1. Cu₂Li₁₄O₉ in P3̄, no. 147: PET-OMat-S (machine-learned potential) stiffness matrix element C44 38.80 GPa, maximum zone-centre phonon frequency ω_max of the modelled cell 624.4 cm^-1, isotropic Poisson ratio (VRH) 0.286, isotropic aggregate VP 7.195 km/s, vt (polycrystal) 3.939 km/s, θD^el 623.9 K
2. PbTa₈ in I4/mmm, no. 139: SevenNet-0 (machine-learned potential) stiffness matrix element C44 27.44 GPa, maximum zone-centre phonon frequency ω_max of the modelled cell 135.8 cm^-1, isotropic Poisson ratio (VRH) 0.432, isotropic aggregate VP 3.443 km/s, vt (polycrystal) 1.193 km/s, θD^el 152.0 K
3. Cu₃Ni₂Ru₂ in R3m, no. 160: PET-OMat-S (machine-learned potential) stiffness matrix element C44 73.38 GPa, isotropic Poisson ratio (VRH) 0.309, isotropic aggregate VP 5.537 km/s, vt (polycrystal) 2.911 km/s, θD^el 420.3 K
4. TaNb2Si2 in P4/mbm: PET-OMAD-S (machine-learned potential) stiffness matrix element C44 111.0 GPa, isotropic Poisson ratio (VRH) 0.268, isotropic aggregate VP 5.922 km/s, vt (polycrystal) 3.332 km/s, θD^el 442.4 K